compound; space group; case; method; remark; result
cyclic fragment cyclo[CH(SiCl2)CHCHCHCH] on Ru/Si-terminated RuSi(110) with CsCl-type structure; -; -; rev-vdW-DF2; this method missed its lab check; E_form using HCl, SiH4, CH4 and H2 gases as references 1.99 eV
ZnBr + H⁻ channel of DEA to gaseous ZnHBr; -; -; r²SCAN-D4//ωB97X-D3(BJ); not checked against measurements; thermochemical threshold Eth(0 K) 2.60 eV
zinc-blende gallium phosphide; F-43m; V_P, charge +2, spin 1/2, about C3v symmetry, nucleus: Ga with 4 P at 2.35 to 2.40 Å, 6.84 Å from the atom with the most spin, mean of 3 alike; DD-PBE0 on HSE06 geometries; "this charge is never the stable one; rough, as it's sensitive to the k-mesh; the isotropic part lacks core polarization"; "isotropic hyperfine parameter a(⁶⁹Ga) 7.67 MHz; b(⁶⁹Ga) (axial hf term, A∥ = a + 2b) 1.27 MHz"
aqueous conversion of [AsO2(HO2)(OH)]⁻ (tetrahedral, singlet, ligand bound by 1 O, protonated at O) to [As(HO2)(OH)5]⁻ (octahedral, singlet, ligand bound by 1 O, protonated at O); -; "balanced by liquid water; ligand, in any protonation state: peroxide"; LC-ωPBE-D3(BJ)/SMD//B3LYP-D4 with no outer waters; not checked against measurements; standard Gibbs energy difference (products − reactants) at 25 °C 33.8 kJ/mol
lanthanum oxide; P-3m1; A-type structure, in shear on (11-20) along [0001], other stresses relaxed; DFT (r2SCAN); "this method missed its lab check; the indices depend on the axes' setting, which may be turned 180° about c from the usual one"; "ideal shear strength (ISS) taken as the first peak in true stress 6.25 GPa; ideal-strength-to-shear-modulus ratio 0.157"
O-deficient t-ZrO2 (P42/nmc) with 1.56% of O sites vacant and uncompensated; -; supercell of Zr32O63, σij = 0 for all components; hybrid DFT (HSE06); not checked against measurements; calculated band gap (counting any defect levels) 2.27 eV
SrTiO3 with the perovskite structure; -; (001) film at +3% biaxial strain, space group Ima2, pseudocubic axes a ≤ b; DFT-LDA; "not checked against measurements; the cell is polar, so this may be a frozen ferroelectric's response; omits the quantum motion that keeps real SrTiO3 non-polar"; ionic dipole moment per unit volume from formal charges 29.2 μC cm⁻²
HfO2 in the tetragonal P42/nmc structure with Co replacing 9.38% of the cations, charge-balanced by vacancies on 4.69% of the O sites; -; fully relaxed, single Hf29Co3O61 SQS; hybrid DFT (HSE06); "not checked against measurements; the tetragonal cell is distorted, and is tetragonal only on average"; calculated band gap (counting any defect levels) 4.38 eV
Si_Ti substitutional defect in the TiN(001)/m-HfO2(010)/TiN(001) heterostructure with 3.7 O/nm² in excess; -; at interface 1 in the electrode's terminating plane, bound to 5 N + 1 O, defect density 9.4×10¹³ per cm²; hybrid DFT (HSE06); "one site in one model; only its sign was checked against measurements"; shift of the metal/oxide barrier for electrons (positive toward higher effective work function) -0.07 eV
bixbyite In2O3; Ia-3; interstitial F, charge -1; DFT (r2SCAN); -; "fluorine–oxygen separation for the 4th to 6th closest neighbouring oxygen atoms 2.55 Å; radial spring constant between fluorine and the 4th to 6th closest oxygen atoms 3.3 eV/Å²"
a-InGaZnO (In:Ga:Zn = 1:1:2); -; "In atom (bonded to 6 O; 3.88 Å from the defect) at an O vacancy holding one H (charge -1; as H on metal; the missing O was bonded to 3 In and 1 Zn; nearest metals Zn at 1.9 Å, In at 2.2 Å, In at 2.6 Å, In at 3.1 Å and Zn at 3.7 Å)"; HSE06 on r²SCAN geometries; "such values missed their lab check, which had only other elements; a learned potential made the glass; metals trap two of the electrons, and in HSE06 such forms are almost never as stable as charge +1; includes a lasting rearrangement of the glass"; ¹¹⁵In C_Q -299 MHz
beta-silicon nitride; -; V_N, N sublattice position coordinated by 3 Si atoms, mean separation 1.73 Å, total spin magnetization 0 μB (charge state +1), 1 μB (charge state 0); hybrid DFT (HSE06); such energies were too low in their lab check; "vertical PL energy, conduction band electron captured by the defect at q = +1 1.78 eV; vertical optical ionization energy, electron to the conduction band, initial charge state 0 3.95 eV; vertical photoluminescence energy for hole capture at charge 0 1.82 eV; vertical photoionisation energy for hole release from charge state +1 3.99 eV"
isolated system of one neutral sodium atom and one neutral tellurium atom; -; state: lowest found, energy reference: free atoms; scalar-relativistic CCSD(T); not checked against measurements; "V(r = 2.2 Å) -0.658 eV; V(r = 2.4 Å) -1.594 eV"
grain boundary self-diffusion along the (10-11)[1-210] symmetric tilt boundary in hcp Ti; -; -; RPBE; the same calculation in r2SCAN missed its lab check; "migration activation energy of Ti monovacancies along [1-210] 0.26 eV; migration energy of the Ti self-interstitial atom (SIA) in the [1-210] direction 0.21 eV; migration energy of the Ti self-interstitial atom (SIA) in the [10-1-2] direction 0.68 eV"
gas-phase dissociation CH2NHMe⁻ → CH3NHCH + H⁻; -; parent molecule: methylaminomethyl radical; ωB97M-V//ωB97X-D3(BJ); "not checked against measurements; more diffuse functions might bind the anion more; the ion is at best metastable"; ΔE_diss(0 K) 1.68 eV
isolated system of one neutral argon atom and one neutral scandium atom; -; lowest-energy electronic solution found; scalar-relativistic r²SCAN; -; "energy gap between the two lowest electronic configurations found at 1 Å 0.17 eV; energy gap between the two lowest electronic configurations found at 1.1 Å 0.03 eV; energy gap between the two lowest electronic configurations found at 1.2 Å 0.36 eV; energy gap between the two lowest electronic configurations found at 1.3 Å 0.22 eV; energy gap between the two lowest electronic configurations found at 1.4 Å 0.16 eV; energy gap between the two lowest electronic configurations found at 1.5 Å 0.16 eV"
unsupported 6-cation-layer (011) slab cleaved from ferroelectric o-Hf0.5Zr0.5O2 (Pca21); -; polar axis along c, alternating Hf and Zr planes, 3 H2O adsorbed on each surface and 1 H⁺ transferred from the positive to the negative surface per 37 Å² cell; one-shot HSE06 on r²SCAN+rVV10 orbitals and geometries; "this method missed its lab check; some molecules are loosely bound and turn easily; sensitive to the arrangement of H; the k-mesh can miss a band edge"; "ionisation potential from the bulk valence band maximum at the positively polarised face 7.19 eV; bulk-based ionization potential (IP) of the negative polar face 7.49 eV"
amorphous SiO2 surface bearing 4.1 OH groups per nm²; -; "reaction [C2H3O2]* + Mo(cht)(CO)3 → [C2H3O2]Mo(cht)(CO)2* + CO (Mo(cht)(CO)3 = tricarbonyl(cycloheptatriene)molybdenum) at a full inhibitor layer of acetic acid (bound by AcOH + OH* → C2H3O2* + H2O; 3.4 per nm²), supercell area 1.45 nm², p_gas = 10 Pa"; transition-state theory on ωB97M-V//r²SCAN+rVV10; "not checked against measurements; an unconfirmed saddle; one patch of a glass that a learned potential made; the slab has a lower form; with estimated vibrations"; "log10 of the site-normalised net rate (s⁻¹) at 150 °C, parallel reactions not considered -10.4; log10 of the site-normalised net rate (s⁻¹) at 250 °C, parallel reactions not considered -8.6; log10 of the site-normalised net rate (s⁻¹) at 350 °C, parallel reactions not considered -7.3"
amorphous gallium-zinc oxide (5:1 Ga:Zn); -; "Zn atom (bonded to 4 O; to 5 O without the defect; 2.31 Å from the defect) at an O vacancy holding one H (charge +1; as H on metal; the missing O was bonded to 2 Ga and 2 Zn; nearest metals Ga at 1.9 Å, Zn at 2.0 Å, Zn at 2.3 Å, Ga at 2.4 Å and Ga at 3.2 Å)"; DFT (r2SCAN); "not checked against measurements; a learned potential made the glass; without the cell's charged background, about 0.2 eV higher per unit of positive charge; with the core hole its sign may differ"; "initial-state ΔBE(Zn 1s) vs. the Zn mean in the defect-free film -0.09 eV; initial-state Zn 1s core-level binding energy shift relative to the same atom in the defect-free structure -0.04 eV"
PbTiO3 with the perovskite structure; -; Amm2 phase, (001) film biaxially strained by +1%, pseudocubic setting with a ≤ b; DFT (PBEsol); not checked against measurements; "mean Ti polar displacement along the a axis 0.204 Å; mean polar off-centring of titanium along the b axis 0.204 Å; polar displacement parallel to c averaged over titanium sites 0.000 Å"
MoCl* dissociation to Mo* and Cl* on Mo(110) at a preadsorbed B coverage of 23.2 nm⁻²; -; 1.12 nm² of surface per periodic cell; harmonic transition-state theory on rev-vdW-DF2; this method missed its lab check on clean surfaces' barriers; "lg(k_fwd/s⁻¹) at 200 °C -7.8; lg(k_fwd/s⁻¹) at 300 °C -4.3; lg(k_fwd/s⁻¹) at 400 °C -1.9; log10 of the site-normalized backward rate constant in s⁻¹ at unit coverages, 300 °C 8.5"
gas-phase reaction CaCp2 + H2O → CaCp(OH) + CpH; -; -; CCSD(T)//PBE0-D3(BJ); not checked against measurements; heat of reaction at 298 K (ΔH, negative if exothermic) 67.9 kJ/mol
amorphous HfO2 with 6.7 F per nm²; -; inhibitor layer of aniline (bound by aniline → aniline*), 1.19 nm² cell, 0.8 molecules per nm²; r²SCAN+rVV10; "one patch of a glass that a learned potential made; the slab has a lower form"; "fractional surface coverage by the molecules' van der Waals spheres 0.30; widest opening diameter 8.0 Å; mean thickness of the molecular layer, from the surface to each molecule's top atom 3.8 Å"
the reaction AlCpCl2* → AlCl2* + (Cp)* on Al-terminated θ-CuAl2(001); -; -; r²SCAN+rVV10//rev-vdW-DF2; the same calculation in rev-vdW-DF2 missed its lab check; "activation barrier relative to the adsorbed reactant 0.33 eV; TS energy vs. gas-phase reactant -1.27 eV"